DFT results

Compound; System; Functional; Remark; Transition level above valence band (+1/0) [eV]; Transition level below conduction band (+1/0) [eV]
zinc-blende AlP; interstitial lithium; r²SCAN with HSE06 band edges + a hydrogenic model with r²SCAN's band mass; a lower state may be missing; 2.23; 0.05